Simulation summary

When amorphous SiCaMgON (30.9 at.% Si, 7.3 at.% Ca, 4.7 at.% Mg, 23.4 at.% O and 33.7 at.% N) is calculated with r2SCAN+rVV10 (remark: a learned potential made the glass), the harmonic heat capacity at 500 K is 0.943 J/(g K) and the harmonic heat capacity at 600 K is 1.00 J/(g K). We ran r2SCAN+rVV10 on amorphous AlHfON (19.2 at.% Al, 19.2 at.% Hf, 50.5 at.% O and 11.1 at.% N) (remark: a learned potential made the glass) and found that its harmonic heat capacity at 500 K is 0.439 J/(g K) and its harmonic heat capacity at 600 K is 0.458 J/(g K). When amorphous silicon strontium magnesium oxide (Sr/(Si+Sr+Mg) = 0.14, Mg/(Si+Sr+Mg) = 0.09) is calculated with r2SCAN+rVV10 (remark: a learned potential made the glass), the harmonic heat capacity at 100 K is 0.262 J/(g K), the harmonic heat capacity at 150 K is 0.396 J/(g K), the harmonic heat capacity at 200 K is 0.507 J/(g K), the harmonic heat capacity at 250 K is 0.597 J/(g K), the harmonic heat capacity at 300 K is 0.673 J/(g K) and the harmonic heat capacity at 400 K is 0.786 J/(g K). When amorphous indium gallium tin zinc oxide (Ga/(In+Ga+Sn+Zn) = 0.26, Sn/(In+Ga+Sn+Zn) = 0.22, Zn/(In+Ga+Sn+Zn) = 0.19) is calculated with r2SCAN+rVV10 (remark: a learned potential made the glass), the harmonic heat capacity at 100 K is 0.181 J/(g K), the harmonic heat capacity at 150 K is 0.263 J/(g K), the harmonic heat capacity at 200 K is 0.326 J/(g K), the harmonic heat capacity at 250 K is 0.373 J/(g K), the harmonic heat capacity at 300 K is 0.408 J/(g K) and the harmonic heat capacity at 400 K is 0.451 J/(g K). When amorphous silicon boron oxide (B/(Si+B) = 0.48) is calculated with r2SCAN+rVV10 (remark: a learned potential made the glass; the cells have voids), the harmonic heat capacity at 500 K is 1.07 J/(g K) and the harmonic heat capacity at 600 K is 1.15 J/(g K). When amorphous zirconium hafnium magnesium oxide (Hf/(Zr+Hf+Mg) = 0.36, Mg/(Zr+Hf+Mg) = 0.19) is calculated with r2SCAN+rVV10 (remark: a learned potential made the glass), the harmonic heat capacity at 500 K is 0.451 J/(g K) and the harmonic heat capacity at 600 K is 0.466 J/(g K). We ran r2SCAN+rVV10 on amorphous (In0.55Ga0.45)2O3 (remark: a learned potential made the glass) and found that its harmonic heat capacity at 100 K is 0.178 J/(g K), its harmonic heat capacity at 150 K is 0.260 J/(g K), its harmonic heat capacity at 200 K is 0.324 J/(g K), its harmonic heat capacity at 250 K is 0.372 J/(g K), its harmonic heat capacity at 300 K is 0.406 J/(g K) and its harmonic heat capacity at 400 K is 0.449 J/(g K). When amorphous Ge–Si–Te–Se (29 at.% Ge, 21 at.% Si, 42 at.% Te and 8 at.% Se) is calculated with r2SCAN+rVV10 (remark: a learned potential made the glass), the harmonic heat capacity at 500 K is 0.279 J/(g K) and the harmonic heat capacity at 600 K is 0.282 J/(g K).